Simulation summary

| compound | space group | case | theory | remark | result |
|---|---|---|---|---|---|
| CoCu | P-6m2 | (11-20) surface, 7.4 Å film | GGA-PBEsol | - | mean distance to the closest neighbouring atom 2.353 Å; distance between the top and bottom atomic planes of the slab 6.119 Å; shortest interatomic contact 2.281 Å |
| 1T-MnLi2O2(0001) surface | - | thickness t = 15.7 Å | GGA-PBEsol | - | mean distance to the closest neighbouring atom 1.994 Å; distance between the top and bottom atomic planes of the slab 14.28 Å; shortest interatomic contact 1.933 Å |
| InGaSe2 (indium gallium selenide) | R3m | 2D sheet, 2 layers thick | PBE+D3(BJ) | - | mean distance to the closest neighbouring atom 2.573 Å; thickness d from the bottommost to the topmost atom 13.28 Å; mean layer spacing 8.150 Å |
| FeB-type HfSi | Pnma | (001) surface, 5.2 Å film | GGA-PBEsol | - | mean distance to the closest neighbouring atom 2.544 Å; distance between the top and bottom atomic planes of the slab 4.242 Å; shortest interatomic contact 2.405 Å |
| alpha-molybdenum disilicide(001) surface | I4/mmm | thickness t = 3.9 Å | GGA-PBEsol | - | mean distance to the closest neighbouring atom 2.477 Å; distance between the top and bottom atomic planes of the slab 2.434 Å; shortest interatomic contact 2.434 Å |
| Cd2SSe(110) surface | P4/mmm | thickness t = 8.3 Å | GGA-PBEsol | - | mean distance to the closest neighbouring atom 2.690 Å; distance between the top and bottom atomic planes of the slab 5.794 Å; shortest interatomic contact 2.586 Å |
| sodium thallide(001) surface | Fd-3m | thickness t = 17.3 Å | GGA-PBE | - | mean distance to the closest neighbouring atom 3.333 Å; distance between the top and bottom atomic planes of the slab 15.81 Å; shortest interatomic contact 3.307 Å |
| boron nitride | - | (110)-cut slab, t ≈ 9 Å, outermost B atoms replaced with Al | GGA-PBE | - | mean distance to the closest neighbouring atom 1.597 Å; thickness d from the bottommost to the topmost atom 8.247 Å; first-neighbor distance from a substitutional site to the film's host atoms 1.802 Å |
| fcc cobalt(111) surface | - | thickness t = 15.9 Å | GGA-PBE | doubtful | mean distance to the closest neighbouring atom 2.424 Å; distance between the top and bottom atomic planes of the slab 13.87 Å; shortest interatomic contact 2.406 Å |
| lead chloride(110) surface | Fm-3m | thickness t = 9.8 Å | GGA-PBEsol | - | mean distance to the closest neighbouring atom 2.768 Å; distance between the top and bottom atomic planes of the slab 7.545 Å; shortest interatomic contact 2.748 Å |
| MoSi2-type AlAu2(001) surface | I4/mmm | thickness t = 4.4 Å | GGA-PBEsol | - | mean distance to the closest neighbouring atom 2.736 Å; distance between the top and bottom atomic planes of the slab 2.783 Å; shortest interatomic contact 2.736 Å |
| Mo2SeTe3 | P21/m | 2D sheet, layer number N = 1 | rev-vdW-DF2 | - | mean distance to the closest neighbouring atom 2.633 Å; thickness d from the bottommost to the topmost atom 3.704 Å; unit-cell edge length a 3.477 Å; lattice constant b 6.015 Å |
| TiNbO4 (titanium niobium oxide) | I-4m2 | (100) surface, thickness t = 5.9 Å | GGA-PBEsol | - | mean distance to the closest neighbouring atom 1.899 Å; distance between the top and bottom atomic planes of the slab 4.770 Å; shortest interatomic contact 1.799 Å |
| RbKCl2 (rubidium potassium chloride) | P4/mmm | (110) surface, thickness t = 13.1 Å | GGA-PBE | - | mean distance to the closest neighbouring atom 3.219 Å; distance between the top and bottom atomic planes of the slab 9.967 Å; shortest interatomic contact 3.152 Å |
| yttrium orthoaluminate(11-20) surface | R-3c | thickness t = 7.9 Å | GGA-PBEsol | - | mean distance to the closest neighbouring atom 1.929 Å; distance between the top and bottom atomic planes of the slab 7.137 Å; shortest interatomic contact 1.822 Å |
| Sc3In intermetallic | - | (111)-cut slab, t ≈ 8 Å, outermost In atoms replaced with Cd | GGA-PBEsol | - | mean distance to the closest neighbouring atom 3.087 Å; thickness d from the bottommost to the topmost atom 5.209 Å; first-neighbor distance from a substitutional site to the film's host atoms 3.062 Å |
| Mn2Fe3 | Fmmm | (010) surface, 5.9 Å film | GGA-PBEsol | doubtful | mean distance to the closest neighbouring atom 2.369 Å; distance between the top and bottom atomic planes of the slab 3.920 Å; shortest interatomic contact 2.328 Å |
| β-gold monoselenide(010) surface | - | thickness t = 7.5 Å | GGA-PBEsol | - | mean distance to the closest neighbouring atom 2.474 Å; distance between the top and bottom atomic planes of the slab 5.361 Å; shortest interatomic contact 2.416 Å |
| TaMoN2 | P-3m1 | (10-10) surface, 7.5 Å film | GGA-PBE | - | mean distance to the closest neighbouring atom 2.136 Å; distance between the top and bottom atomic planes of the slab 6.283 Å; shortest interatomic contact 2.097 Å |
| CsLuS2 (cesium lutetium sulfide) | R-3m | (11-20) surface, thickness t = 4.0 Å | r²SCAN | - | mean distance to the closest neighbouring atom 2.820 Å; distance between the top and bottom atomic planes of the slab 2.867 Å; shortest interatomic contact 2.553 Å |
| VW intermetallic | Cmmm | (100) surface, thickness t = 6.2 Å | GGA-PBE | - | mean distance to the closest neighbouring atom 2.531 Å; distance between the top and bottom atomic planes of the slab 4.361 Å; shortest interatomic contact 2.521 Å |
| tetrarooseveltite (bismuth arsenate) | - | (001) surface, thickness t = 5.8 Å | GGA-PBEsol | - | mean distance to the closest neighbouring atom 1.830 Å; distance between the top and bottom atomic planes of the slab 4.639 Å; shortest interatomic contact 1.691 Å |
| β-gallium selenide | P63/mmc | 2D sheet, 3 layers thick | PBE+D3(BJ) | - | mean distance to the closest neighbouring atom 2.468 Å; thickness d from the bottommost to the topmost atom 20.81 Å; mean layer spacing 7.987 Å |
| Al2NP(11-20) surface | R-3m | thickness t = 4.7 Å | GGA-PBEsol | - | mean distance to the closest neighbouring atom 2.084 Å; distance between the top and bottom atomic planes of the slab 3.488 Å; shortest interatomic contact 1.905 Å |